First-principles data

Q: What does r²SCAN give for niobium mononitride (NbN) [Pm3̄m, No. 221]?
A: The electronic density of states near the Fermi level (within about 0.4 eV) is 0.698 states/eV per atom.

Task: estimate the WC result for SrSF6 [C2] (on the lattice of BaSF6).
Answer: calculated electronic band gap 4.36 eV

Q: What does HSE06 give for MgSe [R3m] (+2% uniaxial strain along [1-100])?
A: The calculated minimum direct energy gap is 3.555 eV.
As measured, unstrained MgSe (zinc blende, F-43m) has a band gap of 4.05 eV (300 K).

Q: What does PBEsol give for Ga₃AlN₃As [Pm, No. 6] (under biaxial strain of +1.2% in the (001) plane) (remark: without LO-TO splitting)?
A: The highest Γ-point phonon frequency is 600 cm⁻¹.